First-principles data

r2SCAN predicts that NiNb4C2S4 (P2/m) has a bulk modulus of 136 GPa.